formula  space group  functional  optical absorption coefficient for vertical transitions at a wavelength of 589 nm [per μm]
CaCoN  P4/mmm  r²SCAN shifted to the HSE06 gap  27